Calculated properties

diamond cubic Si (Fd3̄m), Zn at a substitutional site, neutral charge state, spin magnetic moment 2 μ_B by HSE06 (partly with r²SCAN force constants) + T-matrix and Boltzmann transport (remark: the same calculation in r2SCAN missed its lab check; leaves out scattering by the defect's spin or reorientation; rough, as its electronic state depends on the k-points) => threshold defect concentration (lowering the lattice thermal conductivity at 300 K by 10%) 2.7e+18 cm⁻³, threshold defect concentration (lowering the lattice thermal conductivity at 300 K by 50%) 5.7e+19 cm⁻³
zinc-blende InAs (F-43m), N on As's site, neutral by HSE06 (partly with r²SCAN force constants) + T-matrix and Boltzmann transport (remark: the same calculation in r2SCAN missed its lab check) => threshold defect concentration (lowering the lattice thermal conductivity at 300 K by 10%) 3.1e+19 cm⁻³, threshold defect concentration (lowering the lattice thermal conductivity at 300 K by 50%) 5.3e+20 cm⁻³
wurtzite GaN (P6₃mc), O-on-N substitution, q = +1, without phonon-carrier scattering, orientational average by PBEsol (partly with r²SCAN force constants) + T-matrix and Boltzmann transport (remark: the same calculation in r2SCAN missed its lab check on dopants that give free carriers; the defect's scattering is probably a little low) => threshold defect concentration (lowering the lattice thermal conductivity at 300 K by 10%) 4.5e+19 cm⁻³, threshold defect concentration (lowering the lattice thermal conductivity at 300 K by 50%) 9.3e+20 cm⁻³
4H-CSi, interstitial P, 4H polytype, +1 charge state, free-carrier scattering neglected, directionally averaged by r²SCAN + T-matrix and Boltzmann transport (remark: this method missed its lab check on dopants that give free carriers; the defect's scattering is probably a little low) => threshold defect concentration (lowering the lattice thermal conductivity at 300 K by 10%) 2.5e+18 cm⁻³, threshold defect concentration (lowering the lattice thermal conductivity at 300 K by 50%) 4.1e+19 cm⁻³
zinc-blende GaP, Mo-on-Ga substitution, charge state -1, free-carrier scattering neglected by PBEsol (partly with r²SCAN force constants) + T-matrix and Boltzmann transport (remark: the same calculation in r2SCAN missed its lab check on dopants that give free carriers; the defect's scattering is probably a little low; from a small supercell, whose images affect the defect strongly) => threshold defect concentration (lowering the lattice thermal conductivity at 300 K by 10%) 1.8e+19 cm⁻³, threshold defect concentration (lowering the lattice thermal conductivity at 300 K by 50%) 3e+20 cm⁻³
corundum (Al₂O₃), Hf-on-Al substitution, zero charge, 1 unpaired e⁻, directional avg. by PBEsol (partly with r²SCAN force constants) + T-matrix and Boltzmann transport (remark: the same calculation in r2SCAN missed its lab check; leaves out scattering by the defect's spin or reorientation; may not be converged in the phonon mesh; the force constants are rough; sensitive to a small gap between the defect's levels) => threshold defect concentration (lowering the lattice thermal conductivity at 300 K by 10%) 1.4e+19 cm⁻³, threshold defect concentration (lowering the lattice thermal conductivity at 300 K by 50%) 3e+20 cm⁻³
c-BN, Sn-on-B substitution, charge state +1, free-carrier scattering neglected by HSE06 (partly with r²SCAN force constants) + T-matrix and Boltzmann transport (remark: the same calculation in r2SCAN missed its lab check on dopants that give free carriers; the defect's scattering is probably a little low; from a small supercell, whose images affect the defect strongly) => threshold defect concentration (lowering the lattice thermal conductivity at 300 K by 10%) 2.4e+18 cm⁻³, threshold defect concentration (lowering the lattice thermal conductivity at 300 K by 50%) 4.6e+19 cm⁻³
beta-N₄Si₃, Fe-on-Si substitution, q = -1, 5 unpaired e⁻, directional avg., excl. free-carrier scattering by PBEsol (partly with r²SCAN force constants) + T-matrix and Boltzmann transport (remark: the same calculation in r2SCAN missed its lab check on dopants that give free carriers; the defect's scattering is probably a little low; leaves out scattering by the defect's spin or reorientation; this method makes the pure crystal's conductivity far too high; a defect's relative effect may be much too large) => threshold defect concentration (lowering the lattice thermal conductivity at 300 K by 10%) 5.7e+18 cm⁻³, threshold defect concentration (lowering the lattice thermal conductivity at 300 K by 50%) 8.9e+19 cm⁻³
m-HfO₂, Sn-on-Hf substitution, q = -2, without phonon-carrier scattering, orientational average by r²SCAN + T-matrix and Boltzmann transport (remark: this method missed its lab check on dopants that give free carriers; the defect's scattering is probably a little low; the host's anharmonic force constants fit less well than usual) => threshold defect concentration (lowering the lattice thermal conductivity at 300 K by 10%) 5.1e+19 cm⁻³, threshold defect concentration (lowering the lattice thermal conductivity at 300 K by 50%) 7.2e+20 cm⁻³
C (Fd3̄m), Ni at a substitutional site, -1 charge state with 3 unpaired e⁻, excluding scattering by free carriers by r²SCAN + T-matrix and Boltzmann transport (remark: this method missed its lab check on dopants that give free carriers; leaves out scattering by the defect's spin or reorientation) => threshold defect concentration (lowering the lattice thermal conductivity at 300 K by 10%) 1.5e+18 cm⁻³, threshold defect concentration (lowering the lattice thermal conductivity at 300 K by 50%) 2.4e+19 cm⁻³
β-Ga₂O₃, As-on-O substitution, defect of charge +1 on the threefold O site shared by two Ga-centered tetrahedra, ignoring phonon scattering by free carriers, mean over all directions by r²SCAN + T-matrix and Boltzmann transport (remark: this method missed its lab check on dopants that give free carriers; the defect's scattering is probably a little low) => threshold defect concentration (lowering the lattice thermal conductivity at 300 K by 10%) 2.6e+19 cm⁻³, threshold defect concentration (lowering the lattice thermal conductivity at 300 K by 50%) 4.8e+20 cm⁻³
wurtzite ZnO (P63mc), Ge on Zn's site, charge +2, no free-carrier scattering, averaged over directions by HSE06 (partly with r²SCAN force constants) + T-matrix and Boltzmann transport (remark: the same calculation in r2SCAN missed its lab check on dopants that give free carriers; the defect's scattering is probably a little low) => threshold defect concentration (lowering the lattice thermal conductivity at 300 K by 10%) 3.3e+19 cm⁻³, threshold defect concentration (lowering the lattice thermal conductivity at 300 K by 50%) 5e+20 cm⁻³
zinc-blende GeSi (F-43m), Zr on Ge's site, ordered model, neutral, Zr relaxed off the site by r²SCAN + T-matrix and Boltzmann transport (remark: this method missed its lab check; the real, disordered material conducts heat much less well) => threshold defect concentration (lowering the lattice thermal conductivity at 300 K by 10%) 2.5e+18 cm⁻³, threshold defect concentration (lowering the lattice thermal conductivity at 300 K by 50%) 3.7e+19 cm⁻³
wurtzite AlN, Er-on-Al substitution, defect charge q = 0, orientation-averaged by r²SCAN + T-matrix and Boltzmann transport (remark: this method missed its lab check) => threshold defect concentration (lowering the lattice thermal conductivity at 300 K by 10%) 1.4e+18 cm⁻³, threshold defect concentration (lowering the lattice thermal conductivity at 300 K by 50%) 3.8e+19 cm⁻³
cubic AsB, interstitial Ta, charge state +1, free-carrier scattering neglected by r²SCAN + T-matrix and Boltzmann transport (remark: this method missed its lab check on dopants that give free carriers) => threshold defect concentration (lowering the lattice thermal conductivity at 300 K by 10%) 1.9e+17 cm⁻³, threshold defect concentration (lowering the lattice thermal conductivity at 300 K by 50%) 1.9e+18 cm⁻³
rutile O₂Sn (P4₂/mnm), Sb-on-Sn substitution, q = +1, without phonon-carrier scattering, orientational average by HSE06 (partly with r²SCAN force constants) + T-matrix and Boltzmann transport (remark: the same calculation in r2SCAN missed its lab check on dopants that give free carriers; the defect's scattering is probably a little low) => threshold defect concentration (lowering the lattice thermal conductivity at 300 K by 10%) 2.7e+20 cm⁻³
ZB AsGa, O-on-As substitution, off-centre O configuration with q = -1, phonon–electron scattering omitted by r²SCAN + T-matrix and Boltzmann transport (remark: this method missed its lab check on dopants that give free carriers; the defect's scattering is probably a little low; rough, as a distortion around the defect is nearly unstable) => threshold defect concentration (lowering the lattice thermal conductivity at 300 K by 10%) 2.4e+18 cm⁻³, threshold defect concentration (lowering the lattice thermal conductivity at 300 K by 50%) 4.1e+19 cm⁻³
GaInO₄Zn (R3m), Ge-on-Zn substitution, ordered host, defect charge +2, carrier scattering of phonons omitted, direction-averaged by HSE06 (partly with r²SCAN force constants) + T-matrix and Boltzmann transport (remark: the same calculation in r2SCAN missed its lab check on dopants that give free carriers; the defect's scattering is probably a little low; the real, disordered material conducts heat much less well) => threshold defect concentration (lowering the lattice thermal conductivity at 300 K by 10%) 4.5e+19 cm⁻³
zinc-blende InP (F-43m), Hf on In's site, charge +1, no free-carrier scattering by HSE06 (partly with r²SCAN force constants) + T-matrix and Boltzmann transport (remark: the same calculation in r2SCAN missed its lab check on dopants that give free carriers; the defect's scattering is probably a little low) => threshold defect concentration (lowering the lattice thermal conductivity at 300 K by 10%) 5.2e+18 cm⁻³, threshold defect concentration (lowering the lattice thermal conductivity at 300 K by 50%) 7.8e+19 cm⁻³
zinc-blende AlP (F4̄3m), Ge-on-P substitution, charge state -1, free-carrier scattering neglected by PBEsol (partly with r²SCAN force constants) + T-matrix and Boltzmann transport (remark: the same calculation in r2SCAN missed its lab check on dopants that give free carriers; the defect's scattering is probably a little low) => threshold defect concentration (lowering the lattice thermal conductivity at 300 K by 10%) 7.4e+18 cm⁻³, threshold defect concentration (lowering the lattice thermal conductivity at 300 K by 50%) 1.6e+20 cm⁻³
diamond-cubic Ge (Fd3̄m), interstitial Al, charge state +1, free-carrier scattering neglected by r²SCAN + T-matrix and Boltzmann transport (remark: this method missed its lab check on dopants that give free carriers) => threshold defect concentration (lowering the lattice thermal conductivity at 300 K by 10%) 1.4e+19 cm⁻³, threshold defect concentration (lowering the lattice thermal conductivity at 300 K by 50%) 2.9e+20 cm⁻³
zinc-blende AlAs, interstitial Ni, neutral charge state by HSE06 (partly with r²SCAN force constants) + T-matrix and Boltzmann transport (remark: the same calculation in r2SCAN missed its lab check; rough, as an atom is too loosely held to be harmonic) => threshold defect concentration (lowering the lattice thermal conductivity at 300 K by 10%) 3.6e+18 cm⁻³, threshold defect concentration (lowering the lattice thermal conductivity at 300 K by 50%) 4.8e+19 cm⁻³
zinc-blende BP (F-43m), interstitial H, charge -1, no free-carrier scattering by PBEsol (partly with r²SCAN force constants) + T-matrix and Boltzmann transport (remark: the same calculation in r2SCAN missed its lab check on dopants that give free carriers; from a small supercell, whose images affect the defect strongly) => threshold defect concentration (lowering the lattice thermal conductivity at 300 K by 10%) 9.7e+18 cm⁻³, threshold defect concentration (lowering the lattice thermal conductivity at 300 K by 50%) 2.9e+20 cm⁻³
zinc-blende GaSb, P-on-Ga substitution, neutral charge state by HSE06 (partly with r²SCAN force constants) + T-matrix and Boltzmann transport (remark: the same calculation in r2SCAN missed its lab check; rough, as its electronic state depends on the k-points; the force constants are rough) => threshold defect concentration (lowering the lattice thermal conductivity at 300 K by 10%) 6.6e+17 cm⁻³, threshold defect concentration (lowering the lattice thermal conductivity at 300 K by 50%) 2.1e+19 cm⁻³